First-principles data

Calculations on CsPbTlCl6 [P312] with r²SCAN+SOC yield a CBM effective mass of 1.91 m₀.

With PBEsol+D3, we obtain for MgHgZn2Te4 [P-4m2, tetragonal] an average volume per atom of 30 Å3/atom.

With GGA-PBEsol, we obtain for Al5Bi2As2Sb [R3m, rhombohedral] a ΔH_f of -0.1 eV per atom.

Calculations on MgCdO2 [R3m, rhombohedral] with SOGGA yield an isotropic shear modulus μ (Hill approximation) of 27.26 GPa, a polycrystalline Young's modulus (Hill) of 75.48 GPa, a C11 of 148.5 GPa, a C12 of 79.95 GPa and a C13 of 82.10 GPa.